Computed values

[transition-state theory on HSE06-D3(BJ)//r²SCAN+rVV10 with a ωB97M-V cluster correction] dried amorphous SiO2, with strained, exposed Si and 1.4 free OH per nm², reaction O-H* + WF6 → O-WF5* + HF (first ligand exchange), 1.45 nm² cell (remark: r2SCAN+rVV10 missed its lab check on barriers; one patch of a glass that a learned potential made): log10 of the rate of crossing the barrier in s⁻¹ (from the gas at 1 Torr, per free site, 100 °C) = -3.7, log10 of the rate of crossing the barrier in s⁻¹ (from the gas at 1 Torr, per free site, 200 °C) = -2.8, log10 of the rate of crossing the barrier in s⁻¹ (from the gas at 1 Torr, per free site, 300 °C) = -2.1, log10 of the rate of crossing the barrier in s⁻¹ (from the gas at 1 Torr, per free site, 400 °C) = -1.7